formula & system & method & remark & stable charge with the Fermi level at the VBM of β-Ga2O3 [e] & stable charge with the Fermi level at the CBM of β-Ga2O3 [e] \\
\hline
C on O's site with added H near the interface of amorphous Al2O3 on β-Ga2O3(-201) & 3.4 Å inside β-phase Ga$_2$O$_3$ from interface #1 & TASK & one site in one model; shallow levels aren't counted; the passivant doesn't stay bonded at the defect; includes a wider rearrangement of the stack; a more oxidized form may be more stable & 5 & -1 \\
Al on Ga's site near the interface of amorphous SiO2 on β-Ga2O3(-201) & 2.5 Å inside β-phase Ga$_2$O$_3$ from interface #1 & HISS & one site in one model; shallow levels aren't counted; includes a wider rearrangement of the stack & 2 & 0.00 \\